Calculated properties

According to optB86b-vdW, Tl2Pb2Te3 (space group R-3m) has a formation energy per atom of -0.33 eV per atom. According to r²SCAN, beta-HfB2O5 (temperature: 300) has a κ_ph ∥ c (300 K, BTE, r2SCAN) of 13.67 W/mK. At the r²SCAN level, yttrium oxytungstate (Y2WO6) (space group P2_12_12_1) shows an incompressibility of 148 GPa. According to r²SCAN, Nd3Ni2B2N3 (space group I4/mmm) has a volume per atom of 13.3 A^3/atom.